Computed values

According to r²SCAN, Ga2CuPd2Y in P-3m1 has a formation enthalpy of -0.7 eV atom⁻¹.
According to HSE06, ordered Sn0.75Ge0.25 in C2/m has a formation enthalpy of 0.1 eV atom⁻¹.
At the r²SCAN level, K2NaIrH6 in Fm-3m (-0.8% biaxial strain in the (110) plane) shows a total (electronic + ionic) dielectric constant of 8.
At the PBEsol level, InGaBaS4 in P4/nbm (lattice parameters set to SrGaInS4 values) shows a calculated minimum vertical band gap of 2.497 eV.
According to DD-RSH-CAM, MgO in P63/m has a calculated bandgap energy of 7.3 eV. In experiments on MgO (magnesia, Fm-3m), the band gap is 7.8 eV.
According to PET-OMAD-S (machine-learned potential), AlAu2Ag2 in C2/m (remark: doubtful: the cell and its end members may not have kept one structure) has an excess enthalpy over a mechanical mixture of I4/m Au4Al and I4/m Ag4Al of -41.17 meV per atom.
According to r²SCAN, Ga4N3P in P-43m has a V/N of 13 A^3/atom.
At the PBEsol level, Rh4V in I4/m shows a lowest zone-centre optic mode frequency (negative when imaginary) of 154.4 cm^-1.